HSE06 hybrid DFT predicts that neutral Hfᵢ in Hf₃Si₂ (space group P4/mbm) (30-atom cell, Hf-rich) (remark: doubtful: it includes the strain energy of another functional's geometry) has a ΔE_f of 6.5 eV.
r2SCAN meta-GGA predicts that a neutral Ga vacancy (13-fold site) in HfV6Ga6 (space group Immm) (26-atom cell, from the pure elements) has a ΔE_f of 3.3 eV.
r2SCAN meta-GGA predicts that neutral Al_{In} in Sc₅In₂AlN₈ (space group C222) (48-atom cell, from the pure elements) has a ΔE_f of -2.7 eV.
WC gives neutral V_{Te} (next to 1 Cd, 1 Hg and 2 Zn) in CdHgZn₂Te₄ (space group Amm2) (32-atom cell, from the pure elements) (remark: doubtful: it includes the strain energy of another functional's geometry) a ΔE_f of 3.0 eV.